Simulation summary

HSE06 hybrid DFT gives double perovskite Ca2ScSbO6 a shortest interatomic distance of 1.978 Å. r2SCAN meta-GGA gives Ba2Zn2PAsO in #8 a shortest interatomic distance of 2.081 Å. r2SCAN meta-GGA predicts that Ti2IrO5 in #12 has a shortest interatomic distance of 1.837 Å. r2SCAN meta-GGA predicts that MgIn2 in #8 has a shortest interatomic distance of 3.083 Å. r2SCAN meta-GGA gives ZrTi3V2C6 in #12 a shortest interatomic distance of 2.073 Å. DFT (PBEsol) gives Pd3Ni7 in #12 a shortest interatomic distance of 2.500 Å. r2SCAN meta-GGA gives Pt5Sn in C2/m a shortest interatomic distance of 2.788 Å. r2SCAN meta-GGA predicts that Mg3Ag2Ga9 in #12 has a shortest interatomic distance of 2.495 Å.